Calculated properties

Formula	Case	Method	Remark	Result
gas-phase reaction Mg(dmap)2 → Mg(dmap) + dmap	dmap: 1-dimethylamino-2-propoxo	ωB97M(2)//PBE0-D3(BJ)	not checked against measurements	bond strength as the dissociation enthalpy at T = 298 K 487.0 kJ/mol
gas-phase reaction Rh(allyl)3 → Rh(allyl)2 + allyl	-	CCSD(T)//PBE0-D3(BJ)	not checked against measurements; the program warned about an electronic state	bond strength as the dissociation enthalpy at T = 298 K 229.8 kJ/mol
gas-phase reaction ZnMe(OtBu) → ZnMe + OtBu	-	PBE0-D3(BJ)	not checked against measurements	bond strength as the dissociation enthalpy at T = 298 K 353.0 kJ/mol; entropy of reaction, ΔS_rxn (T = 298 K, P = 1 bar) 153 J/(mol K)
the gas-phase reaction Fe(EtCp)2 → Fe(EtCp) + EtCp	-	ωB97M-V//PBE0-D3(BJ)	not checked against measurements; unsure, as CCSD(T) disagrees; a ground state's spin is unsure	bond strength as the dissociation enthalpy at T = 298 K 422.4 kJ/mol; ΔGr at 298 K and 1 bar 349 kJ/mol; ΔGr at 500 K and 1 bar 298 kJ/mol; ΔGr at 700 K and 1 bar 248 kJ/mol
gas-phase reaction BF(OH)2 → BF(OH) + OH	-	r²SCAN-D4//PBE0-D3(BJ)	not checked against measurements	bond strength as the dissociation enthalpy at T = 298 K 594.6 kJ/mol
gas-phase reaction Hf(CF3)(OMe)3 → Hf(OMe)3 + CF3	-	ωB97M(2)//PBE0-D3(BJ)	not checked against measurements	bond strength as the dissociation enthalpy at T = 298 K 335.6 kJ/mol
the gas-phase reaction Hf(NMe2)2(OiPr)2 → Hf(NMe2)2(OiPr) + OiPr	-	ωB97M-V//PBE0-D3(BJ)	not checked against measurements	bond strength as the dissociation enthalpy at T = 298 K 509.3 kJ/mol; ΔGr at 298 K and 1 bar 455 kJ/mol; ΔGr at 500 K and 1 bar 415 kJ/mol; ΔGr at 700 K and 1 bar 376 kJ/mol
gas-phase reaction BBr3(OH2) → BBr3 + H2O	-	ωB97M(2)//PBE0-D3(BJ)	this method missed its lab check	bond strength as the dissociation enthalpy at T = 298 K 29.7 kJ/mol
gas-phase reaction AlMe2Cl(AsH3) → AlMe2Cl + AsH3	-	ωB97M(2)//PBE0-D3(BJ)	this method missed its lab check	bond strength as the dissociation enthalpy at T = 298 K 36.1 kJ/mol
gas-phase reaction GaCl2(SH) → GaCl2 + SH	-	ωB97M-V//PBE0-D3(BJ)	not checked against measurements	bond strength as the dissociation enthalpy at T = 298 K 333.6 kJ/mol; ΔGr at 298 K and 1 bar 289 kJ/mol; ΔGr at 500 K and 1 bar 259 kJ/mol; ΔGr at 700 K and 1 bar 228 kJ/mol
gas-phase reaction TaF5(PMe3) → TaF5 + PMe3	-	r²SCAN-D4//PBE0-D3(BJ)	not checked against measurements	bond strength as the dissociation enthalpy at T = 298 K 119.2 kJ/mol
the gas-phase reaction AlMe2(OMe) → AlMe(OMe) + Me	-	PBE0-D3(BJ)	not checked against measurements	bond strength as the dissociation enthalpy at T = 298 K 332.0 kJ/mol; entropy of reaction, ΔS_rxn (T = 298 K, P = 1 bar) 149 J/(mol K)
gas-phase reaction Sn(OH)2 → Sn(OH) + OH	-	CCSD(T)//PBE0-D3(BJ)	not checked against measurements	bond strength as the dissociation enthalpy at T = 298 K 400.8 kJ/mol
gas-phase reaction MgCp(OtBu) → MgCp + OtBu	-	PBE0-D3(BJ)	not checked against measurements	bond strength as the dissociation enthalpy at T = 298 K 377.0 kJ/mol; entropy of reaction, ΔS_rxn (T = 298 K, P = 1 bar) 171 J/(mol K)
the gas-phase reaction TaF5 → TaF4 + F	-	ωB97M-V//PBE0-D3(BJ)	-	bond strength as the dissociation enthalpy at T = 298 K 573.6 kJ/mol; ΔGr at 298 K and 1 bar 529 kJ/mol; ΔGr at 500 K and 1 bar 498 kJ/mol; ΔGr at 700 K and 1 bar 467 kJ/mol
the gas-phase reaction GePh4 → GePh3 + Ph	-	PBE0-D3(BJ)	not checked against measurements	bond strength as the dissociation enthalpy at T = 298 K 363.3 kJ/mol; entropy of reaction, ΔS_rxn (T = 298 K, P = 1 bar) 201 J/(mol K)
gas-phase reaction SnHI3 → SnI3 + H	-	CCSD(T)//PBE0-D3(BJ)	-	bond strength as the dissociation enthalpy at T = 298 K 268.3 kJ/mol
the gas-phase reaction W(CO)5(PMe3) → W(CO)5 + PMe3	-	ωB97M-V//PBE0-D3(BJ)	this method missed its lab check	bond strength as the dissociation enthalpy at T = 298 K 218.8 kJ/mol; ΔGr at 298 K and 1 bar 171 kJ/mol; ΔGr at 500 K and 1 bar 136 kJ/mol; ΔGr at 700 K and 1 bar 102 kJ/mol
gas-phase reaction BH2(OiPr) → BH(OiPr) + H	-	CCSD(T)//PBE0-D3(BJ)	not checked against measurements	bond strength as the dissociation enthalpy at T = 298 K 434.5 kJ/mol
gas-phase reaction NbBr → Nb + Br	-	PBE0-D3(BJ)	not checked against measurements; spin-orbit coupling is treated only roughly	bond strength as the dissociation enthalpy at T = 298 K 368.5 kJ/mol; entropy of reaction, ΔS_rxn (T = 298 K, P = 1 bar) 91 J/(mol K)
the gas-phase reaction HfF4 → HfF3 + F	-	r²SCAN-D4//PBE0-D3(BJ)	not checked against measurements	bond strength as the dissociation enthalpy at T = 298 K 662.4 kJ/mol
gas-phase reaction MoCpH(CO)3 → MoH(CO)3 + Cp	-	ωB97M(2)//PBE0-D3(BJ)	not checked against measurements; far from the other functionals	bond strength as the dissociation enthalpy at T = 298 K 533.1 kJ/mol
gas-phase reaction YCp2(NEtMe) → YCp2 + NEtMe	-	ωB97M(2)//PBE0-D3(BJ)	not checked against measurements	bond strength as the dissociation enthalpy at T = 298 K 350.6 kJ/mol
gas-phase reaction SiH → Si + H	-	PBE0-D3(BJ)	-	bond strength as the dissociation enthalpy at T = 298 K 291.5 kJ/mol; entropy of reaction, ΔS_rxn (T = 298 K, P = 1 bar) 85 J/(mol K)
gas-phase reaction Pt(CO)3(PH3) → Pt(CO)3 + PH3	-	ωB97M(2)//PBE0-D3(BJ)	not checked against measurements	bond strength as the dissociation enthalpy at T = 298 K 70.1 kJ/mol
gas-phase reaction CoMe(CO)4 → CoMe(CO)3 + CO	-	r²SCAN-D4//PBE0-D3(BJ)	this method missed its lab check; a ground state's spin is unsure	bond strength as the dissociation enthalpy at T = 298 K 155.7 kJ/mol
gas-phase reaction SnCl(OH)3 → SnCl(OH)2 + OH	-	PBE0-D3(BJ)	not checked against measurements	bond strength as the dissociation enthalpy at T = 298 K 347.4 kJ/mol; entropy of reaction, ΔS_rxn (T = 298 K, P = 1 bar) 145 J/(mol K)
gas-phase reaction CF2 → CF + F	-	ωB97M(2)//PBE0-D3(BJ)	-	bond strength as the dissociation enthalpy at T = 298 K 516.3 kJ/mol
gas-phase reaction SnMe3(OiPr) → SnMe3 + OiPr	-	ωB97M-V//PBE0-D3(BJ)	not checked against measurements	bond strength as the dissociation enthalpy at T = 298 K 347.8 kJ/mol; ΔGr at 298 K and 1 bar 296 kJ/mol; ΔGr at 500 K and 1 bar 258 kJ/mol; ΔGr at 700 K and 1 bar 220 kJ/mol
gas-phase reaction Ir(iPr-amd)3 → Ir(iPr-amd)2 + iPr-amd	iPr-amd: N,N'-diisopropylacetamidinato	r²SCAN-D4//PBE0-D3(BJ)	not checked against measurements	bond strength as the dissociation enthalpy at T = 298 K 278.8 kJ/mol
gas-phase reaction TeH(OtBu) → TeH + OtBu	-	ωB97M(2)//PBE0-D3(BJ)	not checked against measurements; spin-orbit coupling is treated only roughly	bond strength as the dissociation enthalpy at T = 298 K 213.2 kJ/mol
gas-phase reaction BaCp2 → BaCp + Cp	-	r²SCAN-D4//PBE0-D3(BJ)	not checked against measurements	bond strength as the dissociation enthalpy at T = 298 K 362.2 kJ/mol